{"compound": "InGaTe₂", "space_group": "R3̄m, no. 166", "system": "As substituting for Te, 7.14% As substitution", "method": "DFT-r2SCAN", "a [Å]": 4.278, "cell length c [Å]": 20.65, "average distance from the dopant site to its 6 nearest neighbors [Å]": 2.796, "lattice volume change on a per-atom basis [%]": -1.780}
{"compound": "Al₅PAs₄", "space_group": "Cm, no. 8", "system": "Ge substituting for As (site 2 of 2), 1/12 substitution", "method": "DFT-PBE", "a [Å]": 6.959, "lattice constant b [Å]": 20.17, "cell length c [Å]": 4.016, "average distance from the dopant site to its 4 nearest neighbors [Å]": 2.467, "lattice volume change on a per-atom basis [%]": 0.339}
{"compound": "AuInSn", "space_group": "Amm2", "method": "DFT-r2SCAN", "a [Å]": 4.717, "lattice constant b [Å]": 9.284, "cell length c [Å]": 13.39, "calculated density [g/cm³]": 9.749, "mean NN distance [Å]": 2.852, "Sn–neighbour distance averaged over the 4 closest atoms [Å]": 2.884}
{"compound": "VTaSe4", "space_group": "P-6m2", "system": "Sb substituting for Se (next to 3 V), under -0.8% of biaxial strain in the (0001) plane, 25% Sb", "method": "PBE+D3(BJ)", "a [Å]": 3.348, "cell length c [Å]": 12.65, "average distance from the dopant site to its 3 nearest neighbors [Å]": 2.834, "lattice volume change on a per-atom basis [%]": 4.220}
{"compound": "Sr₂ZrTiO₆", "space_group": "I4/m, no. 87", "system": "Ta substituting for Zr, 1/4 substitution", "method": "DFT-PBEsol", "a [Å]": 5.609, "cell length c [Å]": 8.060, "average distance from the dopant site to its 6 nearest neighbors [Å]": 1.996, "lattice volume change on a per-atom basis [%]": -0.615}
{"compound": "GaAlP2", "space_group": "R3m", "method": "DFT-r2SCAN", "a [Å]": 3.852, "cell length c [Å]": 19.35}
{"compound": "FeB4", "space_group": "Pnnm", "system": "C substituting for B (7-fold site), 12.5% C", "method": "DFT-r2SCAN", "a [Å]": 4.640, "lattice constant b [Å]": 5.237, "cell length c [Å]": 2.894, "average distance from the dopant site to its 7 nearest neighbors [Å]": 1.911, "lattice volume change on a per-atom basis [%]": -1.222}
{"compound": "RhPt", "space_group": "P4/mmm, no. 123", "method": "DFT-PBEsol", "a [Å]": 2.723, "cell length c [Å]": 3.842, "calculated density [g/cm³]": 17.37, "mean NN distance [Å]": 2.720, "minimum distance between any two atoms [Å]": 2.720}
{"compound": "Ca₃TiCBi₂", "space_group": "P6̄m2, no. 187", "system": "S substituting for Bi, 1/8 substitution", "method": "DFT-PBE", "a [Å]": 3.772, "cell length c [Å]": 14.67, "average distance from the dopant site to its 12 nearest neighbors [Å]": 3.367, "lattice volume change on a per-atom basis [%]": -1.528}
{"compound": "Ga₃NPAs", "space_group": "Cm, no. 8", "system": "S substituting for As, 25% S substitution", "method": "DFT-PBEsol", "a [Å]": 12.16, "lattice constant b [Å]": 3.694, "cell length c [Å]": 5.139, "average distance from the dopant site to its 4 nearest neighbors [Å]": 2.434, "lattice volume change on a per-atom basis [%]": -0.294}
{"compound": "LiPt₂", "space_group": "Fd3̄m, no. 227", "system": "Mg substituting for Li, 1/8 substitution", "method": "DFT-PBE", "a [Å]": 7.439, "average distance from the dopant site to its 16 nearest neighbors [Å]": 3.133, "lattice volume change on a per-atom basis [%]": 0.286}
{"compound": "siderite (FeCO₃)", "system": "B substituting for C, 12.5% B substitution", "method": "DFT-r2SCAN", "a [Å]": 4.684, "cell length c [Å]": 15.10, "average distance from the dopant site to its 3 nearest neighbors [Å]": 1.378, "lattice volume change on a per-atom basis [%]": -0.221}
{"compound": "Ga₂Al₃As₅", "space_group": "R3m, no. 160", "method": "DFT-PBE", "a [Å]": 4.059, "cell length c [Å]": 49.68, "calculated density [g/cm³]": 4.182, "mean NN distance [Å]": 2.483, "minimum distance between any two atoms [Å]": 2.481}
{"compound": "SrAl2Si2", "space_group": "P-3m1", "system": "Cd substituting for Al, 1 in 12", "method": "DFT-PBE", "a [Å]": 4.221, "cell length c [Å]": 7.474, "average distance from the dopant site to its 4 nearest neighbors [Å]": 2.677, "lattice volume change on a per-atom basis [%]": 1.189}
{"compound": "Y₂Sc₂AlPN₄", "space_group": "Imm2, no. 44", "method": "DFT-PBEsol", "a [Å]": 3.427, "lattice constant b [Å]": 4.537, "cell length c [Å]": 18.31, "calculated density [g/cm³]": 4.452, "mean NN distance [Å]": 2.205, "minimum distance between any two atoms [Å]": 2.031}
{"compound": "Cd₄S₂TeSe", "space_group": "Pmm2, no. 25", "method": "DFT-r2SCAN", "a [Å]": 4.331, "lattice constant b [Å]": 8.660, "cell length c [Å]": 6.088}
{"compound": "TaAlB4", "space_group": "Pmmm", "system": "Si substituting for Al, 1 in 4", "method": "DFT-PBE", "a [Å]": 3.037, "lattice constant b [Å]": 3.325, "cell length c [Å]": 5.342, "average distance from the dopant site to its 12 nearest neighbors [Å]": 2.435, "lattice volume change on a per-atom basis [%]": 1.363}
{"compound": "Ge3Sb2Se6", "space_group": "R3m", "system": "Si substituting for Sb (site 2 of 2), 25% Si", "method": "rVV10", "a [Å]": 3.987, "cell length c [Å]": 61.35, "average distance from the dopant site to its 6 nearest neighbors [Å]": 2.775, "lattice volume change on a per-atom basis [%]": -3.126}
{"compound": "cubic ScN", "system": "S substituting for N, 6.25% S substitution", "method": "DFT-PBE", "a [Å]": 4.558, "average distance from the dopant site to its 6 nearest neighbors [Å]": 2.426, "lattice volume change on a per-atom basis [%]": 3.142}
{"compound": "InSnO₃Br", "space_group": "Pmmm, no. 47", "system": "Sb substituting for Sn, 1/4 substitution", "method": "DFT-PBEsol", "a [Å]": 3.580, "lattice constant b [Å]": 4.017, "cell length c [Å]": 6.628, "average distance from the dopant site to its 6 nearest neighbors [Å]": 2.084, "lattice volume change on a per-atom basis [%]": 0.384}
{"compound": "3R-CuAlO₂", "system": "Cd substituting for Al, 1/7 substitution", "method": "DFT-r2SCAN", "a [Å]": 2.926, "cell length c [Å]": 16.96, "average distance from the dopant site to its 6 nearest neighbors [Å]": 2.214, "lattice volume change on a per-atom basis [%]": 5.839}
{"compound": "TaInSe₂", "space_group": "P6̄m2, no. 187", "method": "DFT-PBEsol", "a [Å]": 3.391, "cell length c [Å]": 9.241, "calculated density [g/cm³]": 8.187, "mean NN distance [Å]": 2.667, "minimum distance between any two atoms [Å]": 2.573}
{"compound": "Mg2ZnO3", "space_group": "P-3m1", "method": "DFT-PBE", "a [Å]": 3.028, "cell length c [Å]": 7.394}
{"compound": "shandite-type Rh₃Pb₂S₂", "system": "Cl substituting for S, 1/8 substitution", "method": "DFT-r2SCAN", "a [Å]": 5.770, "cell length c [Å]": 14.00, "average distance from the dopant site to its 3 nearest neighbors [Å]": 2.474, "lattice volume change on a per-atom basis [%]": 0.786}